First-principles data

[DFT-PBE] alpha-Si₃N₄, -0.5% (0001) biaxial strain: mean electron mass = 0.71 m_e; vs observed: Si3N4 (amorphous): electron mass = 0.5 m_e (film, approximate value)
[DFT-PBEsol] Sn2GeSi in P-4m2, -0.5% biaxial strain in the (001) plane: lowest optical phonon at the zone centre (negative if imaginary) = 58.34 cm⁻¹
[DFT (LDA)] alpha-PbO₂ in Pbcn, +1% (100) biaxial strain (remark: doubtful: it relaxed to a cell whose proportions differ from the given one's by over 8%): lowest optical phonon at the zone centre (negative if imaginary) = 59.11 cm⁻¹
[DFT-PBEsol] D022 VNi₃, external pressure of 4.5 GPa: change in volume = -1.776 %
[DFT-r2SCAN] monoclinic ordered CdSe₀.₃₇₅Te₀.₆₂₅ in Pm, -3.6% strain applied along the [010] axis: lattice constant a = 7.965 Å, lattice constant b = 4.367 Å, lattice constant c = 15.08 Å, density = 5.687 g/cm³, mean distance to the nearest neighbour = 2.718 Å, shortest distance from Te to its first shell of neighbours = 2.789 Å
[SevenNet-l3i5 (machine-learned potential)] monoclinic MnFe₂PdNi₂ intermetallic in Cm, biaxially strained by +2.4% in the (001) plane, cell otherwise fixed: energy relative to the unstrained cell = 15.26 meV/atom, mean in-plane stress, positive in tension = 7.901 GPa
[DFT (LDA)] BZrN2Cl in I-4m2: lowest optical phonon at the zone centre (negative if imaginary) = 172.8 cm⁻¹, mean electronic relative permittivity = 6.645, long-wavelength refractive index (mean over directions) = 2.578, birefringence (extraordinary less ordinary index) = 0.029
[DFT-r2SCAN] monoclinic Co₃Al₅ intermetallic in Pm, +2% (001) biaxial strain: density of states within about 0.2 eV of the Fermi level = 0.647 states/eV per atom